DFT results

CsTl2SbCl6 (R3) / r²SCAN / r2SCAN-calculated gap in the absence of spin-orbit effects 3.31 eV
C16H14O2S (P-1) / r²SCAN / r2SCAN-calculated gap in the absence of spin-orbit effects 1.77 eV
Ca2RuP4 (P21/c) / r²SCAN / r2SCAN-calculated gap in the absence of spin-orbit effects 0.34 eV
C12H9AuCl3N3 (P-1) / r²SCAN / r2SCAN-calculated gap in the absence of spin-orbit effects 1.61 eV
HgPdTeO6 (P-31c) / r²SCAN / r2SCAN-calculated gap in the absence of spin-orbit effects 1.69 eV
Cs6AuCl5 (C2/m) / r²SCAN / r2SCAN-calculated gap in the absence of spin-orbit effects 4.19 eV
C10H8HgI2N2S2 (C2/c) / r²SCAN / r2SCAN-calculated gap in the absence of spin-orbit effects 3.24 eV
Nb2FeRuAs2 (Pm) / r²SCAN / r2SCAN-calculated gap in the absence of spin-orbit effects 0.55 eV
FrLiI2 (P4/nmm) / r²SCAN / r2SCAN-calculated gap in the absence of spin-orbit effects 4.13 eV
C4H6N2O3 (P212121) / r²SCAN / r2SCAN-calculated gap in the absence of spin-orbit effects 3.50 eV
Sc2H2Br3Cl (P3m1) / r²SCAN / r2SCAN-calculated gap in the absence of spin-orbit effects 2.96 eV
K2SiSeS2 (C2/m) / r²SCAN / r2SCAN-calculated gap in the absence of spin-orbit effects 2.90 eV